DFT results

With r2SCAN, we obtain for Al₂AuAg (space group P4mm) (remark: doubtful: the cell and its end members may not have kept one structure) a ΔH_mix relative to AuAl (P4/nmm) and AgAl (P4/nmm) of 10.89 meV/atom. With HSE06, we obtain for Ca4ZnO5 (space group I4) an a of 7.390 Å, a cell length c of 4.784 Å, a crystallographic density Dx of 3.886 g cm⁻³, a mean distance to the closest neighbouring atom of 2.241 Å, a minimum first-shell distance around Zn of 2.050 Å and a largest Zn–ligand distance in the first coordination shell of 2.255 Å. With r2SCAN, we obtain for Mg3Pd4Al2 (space group P-3m1) a formation energy from the elements of -0.73 eV/atom. With HSE06, we obtain for AlNaS₂ (space group I4̄m2) a volume of 20.3 A^3/atom.